Calculated properties

At the PBEsol level, cubic Al3GaN4 (Pm-3m) (+0.75% (001) biaxial strain) (remark: without LO-TO splitting) shows a highest-frequency Γ mode without LO–TO splitting of 683 cm^-1. At the EAM (force field) level, orthorhombic FeCoNi2 (Pmmm) (under biaxial strain of -3% in the (001) plane, other dimensions fixed) shows a strain-induced change in total energy of 26.70 meV atom⁻¹ and a direction-averaged in-plane stress σ_ip (positive for tension) of -13.85 GPa.